{"formula": "MgSe₂ (010)", "sg": "C2/m", "case": "8.9 Å thick layer", "xc": "HISS+SOC", "remark": "doubtful: it includes the strain energy of another functional's geometry", "surface formation energy [J m-2]": 0.51}